Calculated properties

Crystal	Symmetry	Theory	Remark	Computed G0W0 band gap without excitonic effects [eV]
Li₃BiO₄	P2/c, no. 13	G0W0@r2SCAN, before the exciton	-	3.71
Ca₅Ga₆O₁₄	Cmc2₁, no. 36	G0W0@r2SCAN, before the exciton	-	5.82
CsNdCdTe₃	Cmcm, no. 63	G0W0@r2SCAN, before the exciton	4f levels left out	2.84
YAgTe₂	P4̄2₁m, no. 113	G0W0@r2SCAN, before the exciton	-	1.70
Sm2WN4	Fddd	G0W0@r2SCAN, before the exciton	4f levels left out	2.36
AuGaI4	P2/c	G0W0@r2SCAN, before the exciton	-	3.40
pyrochlore La2Hf2O7	Fd-3m	G0W0@r2SCAN, before the exciton	-	6.45
Sn₅W₈O₂₂	P6₃/m, no. 176	G0W0@r2SCAN, before the exciton	-	2.57